Cs$_2$TlAs (Amm2) was studied in WC, where its formation energy equals -0.3 eV/atom. Within PET-OMat-S (machine-learned potential), AgC2N3 (Pnma) (remark: doubtful: it relaxed to a cell whose proportions differ from the given one's by over 8%) is found to have a formation energy of 0.3 eV/atom. Within MS-PBEl, tetragonal scheelite bismuth vanadate (I4$_1$/a) (remark: doubtful: it includes the strain energy of another functional's geometry) is found to have a formation energy of -1.8 eV/atom. PdNiInSb (P4mm) was studied in SevenNet-0 (machine-learned potential), where its formation energy equals -0.2 eV/atom. Within DFT (PBEsol), La$_2$Cu$_2$Se$_5$ (P4$_2$/m) is found to have a formation energy of -1.1 eV/atom. Ba2PdS (R-3m) was studied in DFT (PBEsol), where its formation energy equals -1.2 eV/atom. Rb$_2$Au$_6$SnSi (R3m) was studied in DFT (r2SCAN), where its formation energy equals -0.3 eV/atom. In the lab, Sb2Se3 (Pnma) shows a formation enthalpy of -127.7 kJ/mol (298 K). orthorhombic antimony selenide was studied in DFT (r2SCAN) (remark: doubtful: it includes the strain energy of another functional's geometry), where its formation energy equals -0.3 eV/atom. Within r²SCAN+rVV10+SOC, La2Au6Al (P-3m1) (remark: doubtful: it includes the strain energy of another functional's geometry) is found to have a formation energy of -0.7 eV/atom. WHfSSe$_2$Te (P3m1) was studied in SCAN+rVV10, where its formation energy equals -0.8 eV/atom. Within DFT (r2SCAN), MnCrF$_5$ (C2/c) is found to have a formation energy of -3.0 eV/atom. Within BLYP, FeCo$_2$Rh (Pnma) (remark: doubtful: it includes the strain energy of another functional's geometry) is found to have a formation energy of 0.1 eV/atom. Within MACE-MPA-0 (machine-learned potential), Mg3Co4Ga (P4/mmm) is found to have a formation energy of 0.1 eV/atom. HfCrN (P4/nmm) was studied in DFT (r2SCAN), where its formation energy equals -1.1 eV/atom. Within HSE06+D3(BJ), C$_{12}$Cl$_8$N$_4$S$_2$ (C2/m) is found to have a formation energy of 0.3 eV/atom. ZrNi$_2$Si$_3$ (I4/mmm) was studied in optPBE-vdW, where its formation energy equals -0.6 eV/atom. Within DFT (r2SCAN), ZrTaCSn (P3m1) (ordered P3m1 structure with 17% unlike-atom pairs) is found to have a formation energy of -0.7 eV/atom. MgCd2SSe2 (Cm) was studied in SCAN (remark: doubtful: it includes the strain energy of another functional's geometry), where its formation energy equals -1.0 eV/atom. Within DFT (r2SCAN), Ba$_2$Lu$_2$S$_5$ (Ima2) is found to have a formation energy of -2.3 eV/atom. Within PET-OMAD-S (machine-learned potential), In$_5$BAs$_4$Sb$_2$ (P3m1) is found to have a formation energy of 0.1 eV/atom. Zr3C2 (P4/mbm) was studied in r²SCAN+SOC, where its formation energy equals -0.3 eV/atom. Within DFT-LDA, AlB$_2$N$_3$ (P6$_3$/m) (remark: doubtful: it includes the strain energy of another functional's geometry) is found to have a formation energy of -1.3 eV/atom. Ga$_5$Al$_3$N$_8$ (R3m) was studied in DFT (PBEsol), where its formation energy equals -0.9 eV/atom. In the lab, NbNi (phase not stated) shows a formation enthalpy of -45.2 kJ/mol, or -0.234 eV/atom. NbNi (Pmma) was studied in DFT (r2SCAN), where its formation energy equals -0.1 eV/atom. PbSnTe$_2$ (Pmmm) was studied in DFT (r2SCAN), where its formation energy equals -0.4 eV/atom. Co$_6$Zn$_3$Al$_2$Ga (Cmmm) was studied in PET-OMat-S (machine-learned potential), where its formation energy equals -0.3 eV/atom. Within PBEsol+D3, Cs$_2$PbF$_2$Cl$_4$ (I4/mmm) is found to have a formation energy of -2.0 eV/atom. GaPbIO$_6$ (P312) was studied in DFT (PBEsol), where its formation energy equals -1.1 eV/atom. CdPtSn (F$\bar{4}$3m) was studied in MACE-MPA-0 (machine-learned potential), where its formation energy equals -0.4 eV/atom. Within DFT (PBEsol), Mg$_{10}$N$_4$SeS$_3$ (P1) is found to have a formation energy of -1.0 eV/atom. ScPd$_6$Te (P4/mmm) was studied in optB88-vdW, where its formation energy equals -0.5 eV/atom. Pb3SeSTe (C2/c) was studied in SevenNet-0 (machine-learned potential), where its formation energy equals -0.5 eV/atom.